orthorhombic Ca$_{2}$Pd$_{4}$Zn$_{3}$ (Cmce) / r2SCAN / Bader partial charge averaged over Ca sites 1.38 e / Bader partial charge averaged over Pd sites -0.80 e / Bader partial charge averaged over Zn sites 0.15 e
trigonal CsKThBr$_{6}$ (P-31c) / r2SCAN+rVV10 / Bader partial charge averaged over Cs sites 0.87 e / Bader partial charge averaged over K sites 0.86 e / Bader partial charge averaged over Th sites 2.47 e / Bader partial charge averaged over Br sites -0.70 e